NbRh (space group Pmma, no. 51), Pt incorporated on the Rh sublattice (site 2 of 2), substitution level 1/12 by PET-OMat-S (machine-learned potential) => substitution energy -0.57 eV
lithium metaantimonate (space group R-3c, no. 167), (11-20) face, thickness t = 10.4 Å by MGGAC => ionization energy 7.99 eV
Zr4ZnGa (space group P4/mcc) by PBEsol => formation energy -0.34 eV per atom
V5W3Sn (space group Imm2, no. 44) by r²SCAN => calculated band gap 0.00 eV
TiSi2C3 (space group P3m1, no. 156), (11-20) face, thickness t = 4.7 Å by r²SCAN => work function 4.55 eV
La3PdSn3Ge2 (space group P-62m, no. 189), (10-10) face, thickness t = 6.6 Å by PBEsol => density of states within about 0.2 eV of the Fermi level 0.582 states/eV per atom
CaCuAs (space group P31m), neutral Ca vacancy, 27-atom cell by HSE06 => calculated widest gap near the Fermi level 0.222 eV, calculated gap between filled and empty levels 0.000 eV
Ca3Mg2Zn2, (100) film, about 11 Å thick (on the ordered crystal's own axes) by vdW-DF3-opt2 => work function 3.36 eV